Q: What does HSE06 ΔSCF on r²SCAN+rVV10 geometries give for a surface C atom (bonded to 3 H, and to O of the adsorbate; 1.4 Å above the adsorbate-free surface's top heavy atom) beside reacted O3 (turned into CH3O3 (with CH3 from the slab, on Si)) on CH3-functionalized α-cristobalite SiO2(101) with 4.9 Si–CH3 sites/nm² (at a coverage of 0.61/nm²) (remark: its lab check passed, but had no case like this; other products may be lower)?
A: The C 1s XPS peak position on a binding-energy scale zeroed at the adsorbate-free surface's vacuum level and calibrated with one measured line is 291.75 eV.